Mg2Hg2SSe3 (R3m), +1.5% uniaxial strain along [1-100], other dimensions held by PET-OMAD-S (machine-learned potential) => strain energy E$_{s}$ 1.333 meV per atom, σ (uniaxial, tension positive) 1.077 GPa
L10 AuCu (P4/mmm), -3% biaxial strain in the (100) plane by EAM (force field) => strain energy E$_{s}$ 21.78 meV per atom, average in-plane stress (tensile positive) -7.802 GPa
lutetium iodide (LuI$_{3}$) (P6$_{3}$/m), shear strain of +1.8% between the [0001] and [11$\bar{2}$0] directions by CHGNet 0.3.0+D3(BJ) (machine-learned potential) => strain energy E$_{s}$ 0.143 meV per atom, σ$_{shear}$ 0.055 GPa
ordered Ba$_{0.5}$Sr$_{0.5}$O (P$\bar{6}$m2), [11$\bar{2}$0] axis strained uniaxially by +2% by AM05 => strain energy E$_{s}$ 2.171 meV per atom, σ (uniaxial, tension positive) 1.845 GPa
MgLa2CrO6 (R-3), -0.8% biaxial strain in the (0001) plane by MACE-MPA-0 (machine-learned potential) => strain energy E$_{s}$ 1.578 meV per atom, average in-plane stress (tensile positive) -2.616 GPa
barium lead aluminum sulfide (BaPbAl$_{4}$S$_{8}$) (P422), under biaxial strain of -1.5% in the (100) plane by MACE-MPA-0 (machine-learned potential) => strain energy E$_{s}$ 2.989 meV per atom, average in-plane stress (tensile positive) -1.306 GPa
CuZnHgBSe$_{4}$ (I$\bar{4}$), [100] axis strained uniaxially by +0.5% by DFT (PBEsol) => strain energy E$_{s}$ 0.109 meV per atom, σ (uniaxial, tension positive) 0.282 GPa
C$_{4}$Cl$_{4}$S$_{3}$ (P$\bar{1}$), under biaxial strain of -0.75% in the (001) plane by r2SCAN+rVV10 => strain energy E$_{s}$ 0.211 meV per atom, average in-plane stress (tensile positive) -0.215 GPa
wurtzite CdTe, under biaxial strain of -1.6% in the (10$\bar{1}$0) plane by bond-order (force field) => strain energy E$_{s}$ 3.478 meV per atom, average in-plane stress (tensile positive) -1.015 GPa
Ti-Zn-Al compound TiZnAl (P6$_{3}$/mmc), [1$\bar{1}$00] axis strained uniaxially by -1% by r2SCAN meta-GGA => strain energy E$_{s}$ 1.004 meV per atom, σ (uniaxial, tension positive) -2.163 GPa
Pd-Pt-Ni compound PdPt$_{4}$Ni$_{3}$ (I4/mmm), under biaxial strain of +1.5% in the (110) plane by EAM (force field) => strain energy E$_{s}$ 5.305 meV per atom, average in-plane stress (tensile positive) 4.274 GPa
ordered InAs$_{0.875}$Sb$_{0.125}$ (P$\bar{4}$m2), under biaxial strain of +2.4% in the (001) plane by GAM => strain energy E$_{s}$ 6.294 meV per atom, average in-plane stress (tensile positive) 1.354 GPa
iridium platinum palladium silicide (IrPt$_{2}$PdSi$_{4}$) (Pm), [001] axis strained uniaxially by -2.4% by PET-OMAD-S (machine-learned potential) => strain energy E$_{s}$ 4.862 meV per atom, σ (uniaxial, tension positive) -4.338 GPa
thallium copper selenide (TlCu$_{3}$Se$_{2}$) (C2/m), under biaxial strain of -1.5% in the (001) plane by r2SCAN meta-GGA => strain energy E$_{s}$ 2.013 meV per atom, average in-plane stress (tensile positive) -1.125 GPa
TaMoRuCo$_{4}$Rh (Amm2), [100] axis strained uniaxially by +1.5% by MACE-MPA-0 (machine-learned potential) => strain energy E$_{s}$ 3.078 meV per atom, σ (uniaxial, tension positive) 5.067 GPa
ordered Hf$_{0.5}$Zr$_{0.5}$I$_{2}$Cl (C2), under biaxial strain of +1% in the (001) plane by rev-vdW-DF2 => strain energy E$_{s}$ 0.300 meV per atom, average in-plane stress (tensile positive) 0.210 GPa
InGa$_{6}$P$_{3}$As$_{4}$ (R3m), under biaxial strain of +3% in the (0001) plane by GFN1-xTB (tight binding) => strain energy E$_{s}$ 16.14 meV per atom, average in-plane stress (tensile positive) 3.504 GPa
Ti-Au-In compound Ti$_{3}$AuIn$_{2}$ (P4/mmm), under biaxial strain of +3% in the (001) plane by PET-OMat-S (machine-learned potential) => strain energy E$_{s}$ 11.91 meV per atom, average in-plane stress (tensile positive) 3.048 GPa
Pd8Ni3Pt (P1), +1.6% uniaxial strain along [100] by EAM (force field) => strain energy E$_{s}$ 1.326 meV per atom, σ (uniaxial, tension positive) 1.874 GPa
HgZn$_{5}$S$_{5}$Se (P3m1), [0001] axis strained uniaxially by -2.4% by Stillinger-Weber (force field) => strain energy E$_{s}$ 3.697 meV per atom, σ (uniaxial, tension positive) -2.392 GPa
lithium chromium oxide (LiCrO$_{2}$) (C2/m), under biaxial strain of +1.5% in the (001) plane by MACE-MPA-0 (machine-learned potential) (remark: doubtful) => strain energy E$_{s}$ 4.323 meV per atom, average in-plane stress (tensile positive) 4.836 GPa
Ba-Rh-Pd-Sn compound Ba$_{2}$RhPdSn$_{4}$ (Amm2), under biaxial strain of +1.5% in the (100) plane by SevenNet-0 (machine-learned potential) => strain energy E$_{s}$ 1.337 meV per atom, average in-plane stress (tensile positive) 0.521 GPa
PbGe$_{3}$O$_{8}$ (C2/m), [010] axis strained uniaxially by +1.6% by DFT (PBEsol) => strain energy E$_{s}$ 2.492 meV per atom, σ (uniaxial, tension positive) 4.803 GPa
C$_{6}$H$_{14}$N$_{4}$O$_{6}$ (P2$_{1}$/c), (100) in-plane biaxial strain of +4.5%, no out-of-plane cell relaxation by rVV10 => strain energy E$_{s}$ 4.784 meV per atom, average in-plane stress (tensile positive) 1.613 GPa